{"formula": "SiO2(101) (α-cristobalite, 4.9 single silanols/nm²)", "case": "band of the Hf-O stretch of O bonded to Ga and Hf (mixed with the Ga-O stretch of O bonded to Ga and Hf; one mode per cell) at the reacting site after the step Ga-O-H* + HfCl4 → Ga-O-HfCl3* + HCl (earlier: GaMe3 binds at O-H and loses Me as CH4, then H2O replaces the grafted group's Me with OH, releasing CH4 (twice)), cell area 1.6 nm²", "xc": "r2SCAN+rVV10", "remark": "the product may have lower forms", "bond length averaged over the stretching bonds [Å]": 1.885, "Cartesian interatomic force constant along the bond [eV/Å²]": 26.4, "relative contribution of the named vibration to the band [%]": 43}
{"formula": "GaN(10-10) fully covered with Ga–NH2 and N–H groups (one adsorbate per top-layer Ga or N)", "case": "band of the symmetric N-H stretch of weakly hydrogen-bonded NH2 bonded to Ga (one mode per cell) at the reacting site after the step N-H* + HfCl4 → N-HfCl3* + HCl, cell area 1.0 nm²", "xc": "PBEsol", "remark": "the product may have lower forms", "bond length averaged over the stretching bonds [Å]": 1.027}
{"formula": "β-Si3N4(0001) with NH2 and NH coverages of 6.0 and 6.0 nm⁻²", "case": "band of the antisymmetric Si-N stretch of NH bonded to two Si (mixed with the bend of NH bonded to two Si; 9 modes per cell), cell area 1.5 nm²", "xc": "rev-vdW-DF2", "bond length averaged over the stretching bonds [Å]": 1.718}
{"formula": "uncovered (0001) face of ruthenium", "case": "band of the C-O stretch of CO bonded to Ru (mixed with the C-O stretch of CO bonded to W; 2 modes per cell) at the reacting site after the step W(CO)5* → W(CO)4* + CO* (earlier: W(CO)6 dissociates at its bond to CO), cell area 1.0 nm²", "xc": "r2SCAN+rVV10", "remark": "the product may have lower forms", "bond length averaged over the stretching bonds [Å]": 1.152, "Cartesian interatomic force constant along the bond [eV/Å²]": 97.3, "relative contribution of the named vibration to the band [%]": 71}
{"formula": "uncovered (110) face of molybdenum", "case": "band of the C-H stretch of CH3 bonded to Al and Mo (the lower in wavenumber of 2 such; one mode per cell) at the reacting site after the step AlHMe2 → AlMe2* + H*, cell area 1.1 nm²", "xc": "rev-vdW-DF2", "remark": "the product may have lower forms", "bond length averaged over the stretching bonds [Å]": 1.128}
{"formula": "(0001)-oriented α-Al2O3 with a hydroxylated surface (15.3 bridging OH sites/nm²)", "case": "band of the O-H stretch of weakly hydrogen-bonded OH bonded to two Al (2 modes per cell) at the reacting site before the step O-H* + O-HfCl3* → (O)2HfCl2* + HCl (earlier: HfCl4 binds at O-H and loses Cl as HCl), cell area 1.4 nm²", "xc": "PBEsol", "bond length averaged over the stretching bonds [Å]": 0.978}
{"formula": "amorphous InGaZnO4 with a surface OH density of 6.9 nm⁻²", "case": "band of the antisymmetric C-H stretch of CH2 bonded to C and O (3 modes per cell) at the reacting site after the step O-H* + Si(OEt)4 → O-Si(OEt)3* + EtOH, cell area 1.2 nm²", "xc": "PBEsol", "remark": "one small patch, and a learned potential made the glass; the product may have lower forms", "bond length averaged over the stretching bonds [Å]": 1.106}
{"formula": "uncovered (111) face of iridium", "case": "band of the symmetric Si-F stretch of F bonded to Si (one mode per cell) at the reacting site before the step F* + SiF3* → SiF4 (earlier: SiF4 dissociates at its bond to F), cell area 1.0 nm²", "xc": "rev-vdW-DF2", "bond length averaged over the stretching bonds [Å]": 1.609}
{"formula": "TiN(111) terminated by a full monolayer of NH on the next-layer N sites", "case": "band of the N-H stretch of NH bonded to three Ti (7 modes per cell) at the reacting site before the step N-H* + MoO2Cl2 → N-MoO2Cl* + HCl, cell area 0.9 nm²", "xc": "r2SCAN+rVV10", "remark": "an idealized termination", "bond length averaged over the stretching bonds [Å]": 1.016, "Cartesian interatomic force constant along the bond [eV/Å²]": 41.4}
{"formula": "H-saturated Si(100)-2×1 (two H per dimer, one on each Si)", "case": "band of the C-O stretch of O bonded to C and Ir (mixed with the antisymmetric deformation of CH3 bonded to C; C-C stretch of CH bonded to two C; the lower in wavenumber of 2 such; one mode per cell) at the reacting site after the step Si-H* + Ir(acac)3 → Si-Ir(acac)2* + Hacac, cell area 1.2 nm²", "xc": "PBEsol", "remark": "the product may have lower forms", "bond length averaged over the stretching bonds [Å]": 1.287}
{"formula": "bare monoclinic WO3(001)", "case": "band of the symmetric Hf-Cl stretch of Cl bonded to Hf (one mode per cell) at the reacting site after the step HfCl4 → HfCl3* + Cl*, 1.1 nm² cell", "xc": "rev-vdW-DF2", "remark": "the product may have lower forms", "bond length averaged over the stretching bonds [Å]": 2.308}
{"formula": "AlN(10-10) fully covered with Al–OH and N–H groups (one adsorbate per top-layer Al or N)", "case": "band of the antisymmetric C-H stretch of CH3 bonded to N (the higher in wavenumber of 2 such; 5 modes per cell) at the reacting site after the step O-H* + Hf(NMe2)4 → O-Hf(NMe2)3* + HNMe2, cell area 0.9 nm²", "xc": "rev-vdW-DF2", "remark": "the product may have lower forms", "bond length averaged over the stretching bonds [Å]": 1.104}
{"formula": "hydroxylated monoclinic HfO2(-111) with terminal and bridging OH densities of 2.3 and 2.3 nm⁻² respectively", "case": "band of the O-H stretch of OH bonded to two Hf (one mode per cell) at the reacting site after the step O-MoF5* + H2O → O-MoF4(OH)* + HF (earlier: MoF6 binds at O-H and loses F as HF), cell area 1.3 nm²", "xc": "rev-vdW-DF2", "remark": "other bonds also changed, which the equation doesn't show; the product may have lower forms", "bond length averaged over the stretching bonds [Å]": 0.970}
{"formula": "uncovered (111) face of copper", "case": "band of the antisymmetric C-H stretch of CH3 bonded to Si (6 modes per cell) at the reacting site after the step SiMe3(NMe2) → SiMe3* + NMe2*, cell area 0.9 nm²", "xc": "PBEsol", "remark": "the product may have lower forms", "bond length averaged over the stretching bonds [Å]": 1.105}